First-principles data

r2SCAN meta-GGA predicts that a solute Cl atom at the [1-10] symmetric tilt CSL boundary Σ27(115) in fcc Cu (Γ = 1/1.00 atoms/nm²) (remark: only its sign was checked against measurements) has a change in ideal work of separation per segregant atom, Rice-Wang thermodynamic model, segregant at its most favourable site on either fracture surface (negative if embrittling) of -3.63 eV and a change in ideal work of separation per area, solute in its most stable free-surface site on either side of -0.58 J/m².